Crystal; Functional; Remark; Result
GeTeSe glass (atomic ratio Ge:Te:Se = 15:16.1:68.8); a learned potential; -; "ρ 4.336 g cm⁻³; number density 30.41 atoms/nm³; average coordination number 2.319"
Al–Si–Ba–Y–O glass (23.5 at.% Al, 6.4 at.% Si, 5.6 at.% Ba, 4.4 at.% Y and 60.2 at.% O); r2SCAN; a learned potential made the glass; dielectric constant κ (static) 9.61